DFT results

At the r2SCAN level, an O vacancy with added H near the interface of amorphous Al2O3 on amorphous InGa3Zn2O8 (0.8 Å into the amorphous InGa3Zn2O8 from interface 2) (remark: one site in one model; a lower structure may be missing; the passivant doesn't stay bonded at the defect; includes a wider rearrangement of the stack; not checked against measurements) shows a H binding energy relative to interstitial H 5.5 Å into a-InGa3Zn2O8, positive if bound, EF at the VBM of a-InGa3Zn2O8 of -0.07 eV, an E_bind (> 0 if bound) relative to interstitial H 5.5 Å into amorphous InGa3Zn2O8, EF at mid-gap (a-InGa3Zn2O8) of -0.07 eV and a binding energy of H relative to interstitial H at 5.5 Å into the amorphous InGa3Zn2O8, positive for bound, EF at the a-InGa3Zn2O8 CBM of -0.07 eV.